3C-SiC in F-43m, Bi on Si's site; HSE06 hybrid DFT; nearest-neighbour Bi–C distance, charge state +1: 2.13 Å; off-center distance of the Bi dopant, charge state +1: 0.00 Å